| crystal | space group | system | functional | remark | result |
|---|---|---|---|---|---|
| 4H-carborundum | - | Be-P pair (Be$_{\mathrm{Si}}$–P$_{\mathrm{Si}}$), 4H polytype, charge -1, on the Si site with 4 C at 1.88 to 1.89 Å and the Si site with 4 C at 1.89 to 1.90 Å, atom: Be with 4 C at 1.87 to 1.97 Å, part of the defect | PBEsol ΔSCF on r2SCAN geometries | such values missed their lab check, which had only other elements | core-level Be 1s binding-energy shift (relative to Be on Si's site at charge -2) 0.47 eV |
| β-Ga2O3 | C2/m | N on O's site next to interstitial Li, charge +1, spin 1/2, on the O site with 3 Ga at a mean 1.87 Å, about C1 symmetry | HSE | - | net spin on all the Ga atoms -0.01 electrons; net spin on all the Li atoms 0.00 electrons; net spin on all the N atoms 0.89 electrons; net spin on all the O atoms 0.12 electrons |
| a Ge vacancy near the interface of pseudomorphic Si on Si0.75Ge0.25(001) | - | 7.5 Å into the Si0.75Ge0.25 from interface 1, at a site bonded to 2 Ge + 2 Si | HSE | one site in one model; a nearby site is lower; a lower state of another sort isn't counted; includes a wider rearrangement of the stack; this method missed its lab check | effective correlation energy U (charge -1) 0.27 eV |
| AlN(0001) with 75% F coverage relative to the top-layer Al sites | - | reacted InMe3 (split into C2H6In (on Al and F) and CH3 (on Al)), coverage 1.00 per nm² | r2SCAN on r2SCAN+rVV10 geometries | the slab has an unscreened polarization field; other products may be lower | shift of the vacuum level by the adsorbate (relative to the adsorbate-free surface) -0.45 eV |
| MFM capacitor of tetragonal (P4mm) PbZr$_{0.5}$Ti$_{0.5}$O$_{3}$ (001) with its Ir-terminated IrAl(001) top and bottom electrodes shorted | - | 16 cation planes thick, ending in (Zr,Ti)O2 below and PbO above, ordered alloy, CsCl-type IrAl strained to fit the film, abrupt single-domain model | PBEsol on r2SCAN+rVV10 geometries | not checked against measurements; the electrode is strained by up to 5.7%; sensitive to the k-mesh; carriers spilled into the film in r2SCAN+rVV10, so barriers and fields reflect a pinned band edge, not the interface; such voltages were far off in lab checks, mostly with the wrong sign | built-in voltage (top electron barrier minus bottom, at zero displacement field) 0.73 V |
| the aqueous cleavage of the Al-As bond of AlCl2(H2O)-AsH2 (a cluster model of AlAs) by HCl | - | 3 further explicit waters, etchant at 1 mol/L, its parts already together, an alternative to the lowest path found, direct path with no adduct | PBE0-D3(BJ)/SMD//B3LYP-D4 | this method missed its lab check; the metal has fewer neighbors than in many solids, so may react far more easily than its film; the metal may hold too few waters; ωB97M-V's barriers on metals are below measured ones | Gibbs energy barrier at 25 °C (largest rise from the reactants or any minimum reached first) 52.1 kJ/mol |
| cubic diamond (carbon) | - | S-H pair (S$_{\mathrm{C}}$–H$_{\mathrm{i}}$), charge +1, C3v symmetry, local vibrational mode: the highest of 2, mainly a stretch of S-H | r²SCAN | - | anharmonic fundamental wavenumber (along this mode alone) 3090 cm-1; anharmonic first-overtone wavenumber 6103 cm-1; anharmonic fundamental wavenumber (with D in place of H) 2227 cm-1; anharmonic H/D wavenumber ratio 1.387; anharmonic change of the wavenumber (from the harmonic one) -2.4 % |
| Ru(cyclo[C(CH$_{2}$CH$_{2}$)CHCHCHCH])* dissociation on Al/Ru-terminated RuAl(110) (yielding Ru* + cyclo[C(CH$_{2}$CH$_{2}$)CHCHCHCH]*) | - | - | r2SCAN+rVV10//rev-vdW-DF2 | the same calculation in rev-vdW-DF2 missed its lab check; the saddle has no imaginary mode on a rigid slab; a much lower path may exist; DFT didn't follow the whole path; the slab's lower magnetic state isn't used | activation barrier from the adsorbed reactant 1.71 eV |
| Ta_Ga-substituted α-Ga$_{2}$O$_{3}$ (R-3c) at an Ta fraction of 1.56% on the Ga site, 6.5×10²⁰ cm⁻³ | - | periodic array of neutral dopants, at the undoped r2SCAN lattice, site symmetry 1, no spin-orbit coupling | TASK on r2SCAN geometries | not checked against measurements; another form is close in energy, and other methods may prefer it; the band is ill-defined, so it's taken as rigid; dopant states pin the Fermi level, so the carrier count is an estimate | Fermi level above the conduction band edge 0.748 eV |
| α-quartz SiO2 | P3221 | S on O's site next to Zr on Si's site, charge -1, spin 1/2, about C1 symmetry, nucleus: O with 2 Si at 1.62 Å, 3.3 Å from the atom with the most spin | HSE | - | net p spin on the atom (in its PAW sphere) 0.002 electrons |
| unpassivated In$_{0.5}$Ga$_{0.5}$As(110) surface | - | etch step (*As)2(*Br)2InBr → the surface without it + InBr3(g) (InBr3 leaving; once the site has reacted with 3 Br2), 1.46 nm² cell | r2SCAN+rVV10 | the alloy is an ordered stand-in | zero-point correction to the reaction energy (to the separated products) -0.03 eV |
| gaseous SiMe3(hfac) | - | name: (hexafluoroacetylacetonato)trimethylsilane | binary-encounter-Bethe (BEB) theory on G0W0 levels//ωB97X-D3(BJ) | not checked against measurements | total electron-impact ionization cross section at 12 eV 0.359 Å²; total electron-impact ionization cross section at 15 eV 1.82 Å²; total electron-impact ionization cross section at 20 eV 6.96 Å²; total electron-impact ionization cross section at 30 eV 16.5 Å²; total electron-impact ionization cross section at 50 eV 25.9 Å²; total electron-impact ionization cross section at 70 eV 29.1 Å² |
| antipolar orthorhombic Pbca HfO$_{2}$ with a calcium cation fraction of 6.25% and a compensating oxygen-vacancy concentration of 3.12% of O sites | - | clamped to the polar phase's (111) plane at +2% biaxial strain, in its own lowest orientation, one quasi-random Hf30Ca2O62 cell | GGA-PBEsol | not checked against measurements | energy relative to the polar Pca21 film -9.1 meV per formula unit |
| Ir | Fm-3m | cleavage through a sheet of Ag on Ir sites in the (111) plane, 3.91 Ag per nm² or 1 per 4 primitive cells of the plane, neutral cell, cut between atomic planes 2.22 Å apart | PBEsol on rescaled r2SCAN geometries | not checked against measurements | change in the rigid work of separation per Ag atom (from the pure crystal's) -0.84 eV; peak traction (in rigid separation, estimated at r2SCAN's peak opening) 39.2 GPa; relative change in the peak traction (from the pure crystal's, estimated at r2SCAN's peak opening) -12.3 % |
| rearranged form of amorphous HfO2 with F, then modified (O replaced by 2 F: 2.5 per nm²) | - | recoil ejection of HfF4 from the surface, kick along the outward normal to the group HfF4 as a whole with ligands that it shared with its neighbours, which has 1 Hf-F, 1 Hf-O and 3 F-Hf bonds to the surface and whose Hf lies 1.86 Å below the highest atom, 1.19 nm² cell at 0 K | RPBE on r2SCAN geometries | not checked against measurements; a learned potential made the glass | frozen-atom removal energy (to take neutral HfF4 far away with every atom frozen) 8.93 eV |
| reaction RhO(EtCp)* → Rh(EtCp)* + O* on Rh(100) | - | - | rev-vdW-DF2 | this method puts whole depositions too far uphill; a bond is so stretched that an adsorbate may be little more than its pieces | reaction energy (each species adsorbed separately) -0.08 eV |
| reaction TiCpCl* → TiCl* + (Cp)* on Si/Ti-terminated C54-TiSi2(131) (axes a < b < c) | - | - | rev-vdW-DF2 | this method puts whole depositions too far uphill | reaction energy (each species adsorbed separately) 0.82 eV |
| MgZn$_{3}$Se$_{4}$ | P-43m, no. 215 | Au incorporated on the Zn sublattice, an ordered alloy, with the pure elements as reservoirs | rev-vdW-DF2 with HSE06 band edges | not checked against measurements | formation energy with Fermi level in mid gap 2.32 eV; most stable charge with Fermi level in mid gap -1 e |
| amorphous In-Ga-Zn oxide (In:Ga:Zn = 3:1:1) | - | O atom (of those within 4 Å) whose 1s level changes most at an O vacancy (charge +2) | r2SCAN with a full core hole | such values missed their lab check; a learned potential made the glass; some sites aren't minima in HSE06; some sites include a lasting rearrangement of the glass | shift of the onset of the O K-edge absorption (relative to the same atom without the defect, mean over the 4 sites where it's bonded to 3 In) -0.08 eV; shift of the onset of the O K-edge absorption (relative to the same atom without the defect, mean over the 4 sites where it's bonded to 4 In) -0.43 eV; shift of the onset of the O K-edge absorption (relative to the same atom without the defect, mean over the 5 sites where it's bonded to 1 In, 1 Ga and 1 Zn) -0.44 eV; shift of the centroid of the O K-edge absorption (relative to the same atom without the defect, mean over 34 sites) -0.09 eV; shift of the centroid of the O K-edge absorption (relative to the same atom without the defect, lowest of 34 sites) -0.34 eV; shift of the centroid of the O K-edge absorption (relative to the same atom without the defect, highest of 34 sites) 0.21 eV |
| Mo(s) formation from Mo(PF3)6(g) and 6 (CH3)2NNH2(g) with 12 HCN(g), 6 PH3(g) and 18 HF(g) as by-products | - | - | r2SCAN+rVV10//rev-vdW-DF2 | this method missed its lab check, putting depositions too far uphill | reaction free energy with each gas at 1 bar (400 °C) -0.46 eV |
| amorphous solid Ru$_{36}$Mo$_{54}$N$_{10}$ | - | melt-quenched | r2SCAN on PBEsol geometries | a learned potential made the glass | rough share of the projected density of states at the Fermi level (on Ru) 43 %; rough share of the projected density of states at the Fermi level (on Mo) 56 %; rough share of the projected density of states at the Fermi level (on N) 1 % |
| α-dibismuth triselenide | - | interstitial F atom | DD-RSH-CAM | a lower state may be missing; this method missed its lab check | highest stable charge 1 e; lowest stable charge -1 e |
| 6-atom silver cluster on the bare (110) surface of rutile TiO$_{2}$ | - | unreacted with the surface | r2SCAN+rVV10 | this method missed its lab check; the program warned about an electronic state; depends on the slab's thickness | energy of the heaped or upright form less the flat-lying form -0.16 eV |
| m-zirconium(IV) oxide | - | Cl-F pair (Cl$_{\mathrm{O}}$–F$_{\mathrm{i}}$), charge -1, spin 1/2, on the O site with 3 Zr at a mean 2.09 Å, about C1 symmetry, nucleus: Zr with 6 O at 2.12 to 2.30 Å and 1 Cl at 2.48 Å, with the most spin | r2SCAN on HSE06 geometries | hardly checked against measurements for such a metal; the orbital term is left out, and may be large; the isotropic part lacks core polarization; in a test radical the isotropic part was over 25% off the all-electron value | axial ⁹¹Zr hyperfine coupling b (A∥ = a + 2b) 8.96 MHz |
| acid dissociation [Mg(H$_{3}$SiO$_{4}$)(H$_{2}$O)$_{5}$]⁺ ⇌ [Mg(H$_{3}$SiO$_{4}$)(OH)(H$_{2}$O)$_{4}$] + H⁺ in water | - | ligand, in any protonation state: silicate | ωB97M-V/SMD//B3LYP-D4 with 12 explicit outer waters | this method missed its lab check; the method's mean absolute error on like measurements is 1.6 log units | pKa at 25 °C 9.6; standard Gibbs energy of reaction at 25 °C 54.5 kJ/mol |
| wurtzite Al$_{0.67}$Sc$_{0.33}$N alloyed with Zn and Ti at 8.33% and 8.33% of the cation sites, respectively | - | stress-free, one quasi-random Al24Sc16Ti4Zn4N48 cell, uniform polarization reversal through the layered hexagonal structure | r2SCAN+rVV10 | this method missed its lab check; real films switch at far lower fields | intrinsic coercive field from the path's steepest slope (forward) 7.1 MV/cm; intrinsic coercive field from the path's steepest slope (backward) 6.2 MV/cm |
| amorphous ternary oxide containing indium and gallium in a mole ratio of 1 to 5 | - | Ga atom (bonded to 5 O; 3.70 Å from the defect) at an O vacancy (charge 0; the missing O was bonded to 3 Ga; nearest metals Ga at 1.5 Å, Ga at 1.8 Å, Ga at 2.4 Å, Ga at 2.9 Å and In at 3.6 Å) | r²SCAN | not checked against measurements; a learned potential made the glass; with the core hole its sign may differ | initial-state Ga 1s binding-energy shift (relative to its element's mean in the defect-free film) -0.15 eV; initial-state Ga 1s binding-energy shift (relative to the same atom without the defect) 0.04 eV |
| Sc_Zr at the 180° domain wall on (010) in polar orthorhombic ZrO$_{2}$ (space group Pca2_1) | - | with the tetragonal pattern reversed and the polar layers in register, which is locally Pbca, charge -1, defect at (0, 0, 0) of the non-polar parent's cell, one defect per 54 Å² of wall, wall moving with oxygen crossing the cation plane | r2SCAN on r2SCAN+rVV10 geometries | not checked against measurements | barrier for the same area of wall without the defect 0.688 eV |
| bare, unpassivated (110) GaAs | - | C atom (in CH3; bonded to 3 H, and to Ga of the surface) of the adsorbed product of the step AlMe3 → AlMe2* + Me*, coverage 0.74 per nm² | PBEsol ΔSCF on r2SCAN+rVV10 geometries | not checked against measurements; the product may have lower forms | core-level C 1s binding-energy shift (relative to C bonded to 3 H and Al in gaseous AlMe3) -1.51 eV |
| bare Cu(111) | - | band of the antisymmetric N-C stretch of CH3 bonded to N (mixed with the rock of CH3 bonded to N; the lower in wavenumber of 2 such; one mode per cell) at the reacting site after the step SiMe3(NMe2) → SiMe3* + NMe2*, 0.9 nm² cell | rev-vdW-DF2 | such values missed their lab check in r2SCAN+rVV10; the product may have lower forms | harmonic wavenumber 1007 cm-1 |
| amorphous ternary oxide containing indium and gallium in a mole ratio of 2 to 1 | - | Ga atom (bonded to 5 O; 3.13 Å from the defect) at interstitial H (charge -1; as a hydroxyl; nearest metals Ga at 2.4 Å, In at 2.5 Å, In at 2.7 Å, In at 2.7 Å and In at 2.8 Å) | r²SCAN | not checked against measurements; a learned potential made the glass; metals trap two of the electrons, and in HSE06 such forms are almost never as stable as charge +1; without the cell's charged background, about 0.2 eV higher per unit of positive charge; with the core hole its sign may differ | initial-state Ga 1s binding-energy shift (relative to its element's mean in the defect-free film) 0.09 eV; initial-state Ga 1s binding-energy shift (relative to the same atom without the defect) 0.09 eV |
| titanium monosilicide | Pnma, no. 62 | dissolved La, rich limits set by the pure elements or spontaneous vacancies, ignoring other compounds | r²SCAN | this method missed its lab check; this route is in doubt | equilibrium activation energy of diffusion by Si vacancies, from its most stable site (Ti-rich) 2.12 eV; equilibrium activation energy of diffusion by Si vacancies, from its most stable site (Si-rich) 6.95 eV |